quartz (SiO$_{2}$) in P3$_{2}$21, #154, B$_\text{Si}$-Na$_\text{i}$ complex, charge -1, spin 1/2, about C1 symmetry, nucleus: O with 2 Si at 1.60 to 1.75 Å and 1 Na at 2.23 Å, 1.75 Å from the atom with the most spin / DD-PBE0 on HSE06 geometries (remark: this charge is never the stable one) / isotropic hyperfine parameter a for ¹⁷O -167 MHz / anisotropic part b of the ¹⁷O hyperfine interaction (A∥ = a$_{iso}$ + 2b) -15.8 MHz / eQV_zz/h at the ¹⁷O nucleus -4.83 MHz / spin-up minus spin-down electron count in the atom's Voronoi cell 0.130 electrons
zircon (ZrSiO$_{4}$), F$_\text{O}$-N$_\text{O}$ complex, charge +1, spin 1/2, about Cs symmetry, nucleus: O with 1 Si at 1.62 Å and 2 Zr at 2.13 to 2.28 Å, 2.85 Å from the atom with the most spin, mean of 2 alike / DD-PBE0 on HSE06 geometries / isotropic hyperfine parameter a for ¹⁷O -2.06 MHz / anisotropic part b of the ¹⁷O hyperfine interaction (A∥ = a$_{iso}$ + 2b) -2.39 MHz / eQV_zz/h at the ¹⁷O nucleus -2.81 MHz / spin-up minus spin-down electron count in the atom's Voronoi cell 0.012 electrons
wurtzite ZnO in P63mc, Ag on Zn's site next to a vacancy of Zn, charge +1, spin 1, about C1 symmetry, nucleus: O with 3 Zn at 1.96 to 2.00 Å and 1 Ag at 2.25 Å, 6.22 Å from the atom with the most spin / HSE06 (remark: the ground state is unsure) / isotropic hyperfine parameter a for ¹⁷O -19.2 MHz / anisotropic part b of the ¹⁷O hyperfine interaction (A∥ = a$_{iso}$ + 2b) -13.3 MHz / eQV_zz/h at the ¹⁷O nucleus -4.40 MHz / EFG asymmetry parameter η 0.03 / spin-up minus spin-down electron count in the atom's Voronoi cell 0.162 electrons / s-orbital spin population in the atom's PAW sphere 0.006 electrons
monoclinic HfO$_{2}$ in P2$_{1}$/c, #14, Ba$_\text{Hf}$-Cu$_\text{i}$ complex, charge 0, spin 1/2, about C1 symmetry, nucleus: O with 1 Cu at 1.91 Å, 2 Hf at 2.11 to 2.13 Å and 1 Ba at 2.55 Å, 1.91 Å from the atom with the most spin / HSE06 / isotropic hyperfine parameter a for ¹⁷O -28.9 MHz / anisotropic part b of the ¹⁷O hyperfine interaction (A∥ = a$_{iso}$ + 2b) -16.6 MHz / eQV_zz/h at the ¹⁷O nucleus 4.92 MHz / EFG asymmetry parameter η 0.81 / spin-up minus spin-down electron count in the atom's Voronoi cell 0.092 electrons / s-orbital spin population in the atom's PAW sphere 0.004 electrons
α-Al$_{2}$O$_{3}$, Ge$_\text{Al}$-Ge$_\text{Al}$ complex, charge +1, spin 1/2, about C3 symmetry, nucleus: O with 3 Al at 1.85 to 2.00 Å and 1 Ge at 1.89 Å, 1.89 Å from the atom with the most spin, mean of 3 alike / r²SCAN on HSE06 geometries (remark: this charge is never the stable one; in a test radical the isotropic part was over 25% off the all-electron value) / isotropic hyperfine parameter a for ¹⁷O -125 MHz / anisotropic part b of the ¹⁷O hyperfine interaction (A∥ = a$_{iso}$ + 2b) -18.6 MHz
beta-Ga$_{2}$O$_{3}$ in C2/m, #12, Li$_\text{Ga}$-N$_\text{O}$ complex, charge +1, spin 1, on the Ga site with 4 O at a mean 1.84 Å and the O site with 3 Ga at a mean 1.91 Å, about C1 symmetry, nucleus: O with 3 Ga at 1.80 to 1.95 Å, 2.67 Å from the atom with the most spin / HSE06 / isotropic hyperfine parameter a for ¹⁷O -1.12 MHz / anisotropic part b of the ¹⁷O hyperfine interaction (A∥ = a$_{iso}$ + 2b) -2.56 MHz / eQV_zz/h at the ¹⁷O nucleus 5.23 MHz / EFG asymmetry parameter η 0.59 / spin-up minus spin-down electron count in the atom's Voronoi cell 0.026 electrons / p-projected spin magnetization within the atom's PAW sphere 0.021 electrons
monoclinic ZrO$_{2}$ in P2$_{1}$/c, #14, Nb$_\text{Zr}$-O$_\text{i}$ complex, charge 0, spin 1/2, about C1 symmetry, nucleus: O with 1 O at 2.03 Å and 3 Zr at 2.10 to 2.21 Å, 2.03 Å from the atom with the most spin / PBEsol on HSE06 geometries (remark: this charge is never the stable one) / isotropic hyperfine parameter a for ¹⁷O -33.6 MHz / anisotropic part b of the ¹⁷O hyperfine interaction (A∥ = a$_{iso}$ + 2b) -63.0 MHz / eQV_zz/h at the ¹⁷O nucleus -4.06 MHz / spin-up minus spin-down electron count in the atom's Voronoi cell 0.393 electrons
MgO, N$_\text{O}$-H$_\text{i}$ complex, charge -1, spin 1/2, about Cs symmetry, nucleus: O with 1 H at 1.98 Å and 6 Mg at 2.05 to 2.19 Å, 1.98 Å from the atom with the most spin / r²SCAN on HSE06 geometries (remark: this charge is never the stable one; in a test radical the isotropic part was over 25% off the all-electron value) / isotropic hyperfine parameter a for ¹⁷O -73.4 MHz / anisotropic part b of the ¹⁷O hyperfine interaction (A∥ = a$_{iso}$ + 2b) -15.5 MHz